aminated monoclinic HfO2(001), with 3.8 bridging NH2 and 3.8 bridging OH per nm², Cl atom (bonded to Hf; one of 2 alike) of intact adsorbed HfCl4, coverage 0.95 per nm² by PBEsol ΔSCF on r2SCAN+rVV10 geometries (remark: its lab check passed, but had no case like this; the surface is metastable, as it has a lower form) → BE(Cl 2p3/2) relative to E_vac of the surface prior to adsorption (single-line experimental calibration) 203.16 eV
gas-phase ligand exchange Rh(Me-amd)(CO)2 + SiH3N(CH3)2 → Rh(N(CH3)2)(CO)2 + SiH3N(C(CH3)(NCH3))(CH3), Me-amd: N,N'-dimethylacetamidinate by PW6B95-D3(BJ)//ωB97X-D3(BJ) (remark: not checked against measurements) → 298 K enthalpy of the transition structure for elementary step 1 of 2 on the singlet PES relative to infinitely separated reactants 20.3 kJ/mol
a-SiO2 (4.1 OH/nm²), band of the antisymmetric Hf-Cl stretch of Cl bonded to Hf (one mode per cell) at the reacting site after the step O-H* + HfCl4 → O-HfCl3* + HCl, lateral cell size 1.5 nm² by rev-vdW-DF2 (remark: not checked against measurements; one small patch, and a learned potential made the glass; the product may have lower forms; less sure, as it couples to atoms that were held) → infrared intensity per cell for polarization perpendicular to the surface 2.1 km/mol
aluminum nitride, N vacancy complexed with a Ge atom occupying an Al lattice site, charge -2, atom: Ge with 3 N at 2.34 to 2.86 Å and 4 Al at 2.36 to 2.89 Å, part of the defect by r2SCAN meta-GGA → net Bader charge on Ge in the ground state -1.48 e